Simulation summary

Calculations on the reaction HCOOH* → HCO* + OH* on Ru(0001) precovered with 5.9 CO per nm² (1.02 nm² cell) with harmonic transition-state theory on rev-vdW-DF2 (remark: this method missed its lab check on clean surfaces' barriers; any barrier to entering the layer is left out) yield a log10 of the reactive uptake coefficient at 300 °C, excluding site blocking by the layer of -0.5. Calculations on the reaction Rh(EtCp)(cod)* → Rh(EtCp)* + cod* on Rh(111) precovered with 7.6 O per nm² (1.57 nm² cell, cod: 1,5-cyclooctadiene) with harmonic transition-state theory on r2SCAN+rVV10//rev-vdW-DF2 (remark: the same calculation in rev-vdW-DF2 missed its lab check on clean surfaces' barriers; the layer has a lower arrangement that the search missed; the search may have missed a lower arrangement of the layer; the path may rise further; only an estimate, as no saddle converged; the slab's lower magnetic state isn't used; may be too fast, as any rise to the separated fragments isn't counted) yield a log10 of the reactive uptake coefficient at 300 °C, excluding site blocking by the layer of -2.6. With harmonic transition-state theory on rev-vdW-DF2, we obtain for CH₃CH(CH₃)OH* → CH₃CH(CH₃)O* + H* on Ir(111) precovered with 7.8 Cl/nm² (1.03 nm² cell) (remark: this method missed its lab check on clean surfaces' barriers; the barrier may be too high, as the path starts above the reactants' lowest state; the search may have missed a lower arrangement of the layer; may be too fast, as any rise to the separated fragments isn't counted) a log10 of the reactive uptake coefficient at 300 °C, excluding site blocking by the layer of -10.9. Calculations on N₂H₄* → NH₂NH* + H* on Mo(110) precovered with 4.5 N(CH₃)₂/nm² (1.12 nm² cell) with harmonic transition-state theory on rev-vdW-DF2 (remark: this method missed its lab check on clean surfaces' barriers; the layer rearranges into a higher form than its reference, and a lower one may exist; any barrier to entering the layer is left out) yield a log10 of the reactive uptake coefficient at 300 °C, excluding site blocking by the layer of -1.0.